MgHf₂C (R3m, No. 160)
functional: WC
volume: 17.9 A^3/atom

MgNbCu₂ (Fm3̄m, No. 225)
functional: PET-OMat-S (machine-learned potential)
E_f: 0.08 eV/atom

Mn₃PO₇ (R3m, No. 160)
functional: TM
DOS near E_F (about ±0.4 eV): 0.320 states/eV per atom
degree of spin polarisation around E_F: 99.16 %
largest local spin magnetic moment μ_spin: 3.686 Bohr magnetons

TaPt₆Sn (P4/mmm, No. 123)
functional: LAK
DOS near E_F (about ±0.2 eV): 0.458 states/eV per atom

Zn₃Mg₃Se₂Te₄ (Cm, No. 8), at the lattice parameters of Cd₃Mg₃Se₂Te₄
functional: DFT (PBEsol)
mean nearest-neighbor separation: 2.662 angstrom
average distance from the Zn site to its 4 nearest neighbors: 2.665 angstrom

MgZn₇O₈ (Cm, No. 8)
functional: vdW-DF-C09
calculated energy band gap: 1.15 eV

Co4Rh5Zn (P4/mmm), +2% uniaxial strain along [100]
functional: DFT (PBEsol)
volume: 12.4 A^3/atom

ScAl₃N₄ (P4̄3m, No. 215)
functional: TASK
energy at which optical absorption first reaches 10 per micrometre: 5.342 eV
R(589 nm): 12.98 %
n(589 nm): 2.126
imaginary refractive index (589 nm): 0.000
n(193 nm): 2.708
imaginary refractive index (193 nm): 1.236

Ag₂MoBr₆ (R3̄, No. 148), [112̄0] axis strained uniaxially by -0.5%
functional: rev-vdW-DF2
volume: 26.9 A^3/atom

V₂Zr₃S₃Se₇ (P3m1, No. 156)
functional: r2SCAN+D3(BJ)
E_f: -1.29 eV/atom

Pb₄HgO₅ (I4/m, No. 87)
functional: DFT (PBEsol)
energy at which optical absorption first reaches 10 per micrometre: 1.468 eV
R(589 nm): 38.12 %
n(589 nm): 3.709
imaginary refractive index (589 nm): 1.342
n(193 nm): 1.692
imaginary refractive index (193 nm): 1.727

W8Pt (I4/mmm)
functional: SevenNet-l3i5 (machine-learned potential)
E_f: 0.04 eV/atom